Computed values

| crystal | symmetry | functional | remark | result |
|---|---|---|---|---|
| Rb6ICl5 | P-62m, no. 189 | r2SCAN | doubtful | hole mass (harmonic mean over directions) 3.682 m_e |
| Cs2ThCl4Br2 | C2/m | SCAN+rVV10 | doubtful | hole mass (harmonic mean over directions) 2.423 m_e |
| Ba6Se3Te2S | C2/m, no. 12 | r2SCAN | - | hole mass (harmonic mean over directions) 0.516 m_e; highest zone-centre vibration of the computed cell 180.3 cm⁻¹; energy of mixing from Ba2SeTe and Ba2SeS in the P4/mmm structure 1.432 meV/atom |
| ThZnBr6 | C2/m, no. 12 | optB86b-vdW | - | hole mass (harmonic mean over directions) 1.545 m_e |
| CaSc2ZrO6 | R-3 | HSE06 | doubtful | hole mass (harmonic mean over directions) 1.162 m_e |
| InAg2LaO4 | P-3m1, no. 164 | r2SCAN | doubtful | hole mass (harmonic mean over directions) 2.897 m_e |
| Zn2SrP2 | P-3m1, no. 164 | PBEsol | - | hole mass (harmonic mean over directions) 0.208 m_e |
| Zr2HfS6 | C2/m, no. 12 | SCAN+rVV10 | - | hole mass (harmonic mean over directions) 0.567 m_e; energy of mixing from ZrS2 and HfS2 in the C2/m structure 0.402 meV/atom |
| ordered CaGeTe1.5Se0.5 | Pm, no. 6 | GLLB-SC | - | hole mass (harmonic mean over directions) 1.374 m_e |
| Bi2AgCuO4 | C2/m, no. 12 | r2SCAN | doubtful | hole mass (harmonic mean over directions) 2.486 m_e |
| ordered Cd0.5Hg0.25Zn0.25Se0.5S0.5 | Pmm2, no. 25 | optB88-vdW | - | hole mass (harmonic mean over directions) 0.119 m_e |
| KSbS2 | P-3m1, no. 164 | LDA | - | hole mass (harmonic mean over directions) 0.851 m_e; shear modulus (Hill average) 24.94 GPa; Young's modulus (Hill average) 63.62 GPa; elastic constant C11 79.93 GPa; elastic constant C12 34.18 GPa |
| InKH2F4 | I422, no. 97 | mBJ | - | hole mass (harmonic mean over directions) 1.281 m_e |
| ordered PbS0.2Se0.4Te0.4 | R3m, no. 160 | r2SCAN | doubtful | hole mass (harmonic mean over directions) 0.141 m_e |
| LaHI2 | R3m | TASK | - | hole mass (harmonic mean over directions) 1.503 m_e |
| BaGe2O5 | P-1, no. 2 | r2SCAN | doubtful: two programs disagree under PBEsol | hole mass (harmonic mean over directions) 2.571 m_e |